First-principles data

compound	space group	case	lab value	functional	remark	result
α-quartz SiO2	P3121	-2.4% biaxial strain in the (0001) plane	unstrained SiO2 (quartz, P3121): band gap 9.0 eV (approximate)	PW91	-	theoretical E_g 5.9 eV
ordered Nb0.5Ta0.5C	P4/mmm, #123	-	-	LDA	-	D(E) averaged from about 0.2 eV below to about 0.2 eV above E_F 0.324 states/eV per atom; mean Fermi velocity ⟨v_F⟩ 8.715 10⁵ m/s
Ti2SrBaO6	Pm, #6	-	-	r2SCAN	doubtful	hole effective mass m_h* harmonically averaged over directions 1.334 mₑ
Pb5C3Ge2	P3m1, #156	at 3 GPa	-	rev-vdW-DF2	-	atomic volume 22 Å3/atom
ordered PbS0.2Te0.8	I4/mmm, #139	at 1.5 GPa	-	PBE	-	CBM effective mass 0.18 mₑ
PtHfS4	P2/m, #10	-3.6% biaxial strain in the (100) plane	-	SevenNet-0+D3(BJ) (machine-learned potential)	-	atomic volume 18 Å3/atom
AuIrLi	Imma, #74	-2.4% uniaxial strain along [100]	-	PBEsol	-	D(E) averaged from about 0.2 eV below to about 0.2 eV above E_F 0.375 states/eV per atom; longitudinal stress in uniaxial tension (+) or compression (−) -6.795 GPa
ZnCd5SSe5	Cm, #8	-1.2% uniaxial strain along [010]	-	PBE	-	atomic volume 28 Å3/atom